According to PW6B95-D3(BJ)//ωB97X-D3(BJ), the reactant complex of the gas-phase ligand exchange Al(CH3)2Cl + AlCl3 → Al(CH3)Cl2 + Al(CH3)Cl2 (singlet) (remark: not checked against measurements) has a 298 K enthalpy referenced to the isolated reactants of -139.1 kJ/mol.
At the rev-vdW-DF2 level, the reaction CH2CN* → CH2* + CN* on Al/Co-terminated CoAl(110) (remark: this method missed its lab check) shows an intrinsic activation energy of the surface step, from the adsorbed reactant of 1.08 eV.
At the ωB97M-V without VV10//ωB97X-D3(BJ) level, gaseous Hf(MeCp)2(OMe) (name: methoxobis(methylcyclopentadienyl)hafnium) shows a molecular dipole moment of 0.59 D.
At the r2SCAN+rVV10 with PBEsol's Born charges and ε∞ level, anatase TiO2 with 2 Y for Ti and 2 interstitial Li in 8 formula units (lowest arrangement found, stress-free, space group P-1, the ideal anatase cell's axes a ≤ b, single domain at 0 K and fixed strain) (remark: this method missed its lab check; the anatase cell is partly reconstructed) shows a lowest principal value of the static dielectric constant κ of 23.9, a principal static dielectric constant ε2 (ε1 ≤ ε2 ≤ ε3) of 31.6 and a static relative permittivity εr (maximum principal value) of 46.7.